Simulation summary

We ran r2SCAN+rVV10 and r2SCAN on tetragonal Sr4BiSbO [No. 107] (remark: signs depend on the cell's orientation) and found that its piezoelectric constant e15 is 0.01 C/m², its piezoelectric constant e31 is -0.07 C/m² and its piezoelectric constant e33 is 1.18 C/m².

When TiMnIrSi [F-43m] is calculated with DFT (r2SCAN) (remark: signs depend on the cell's orientation), the piezoelectric constant e14 is -0.68 C/m².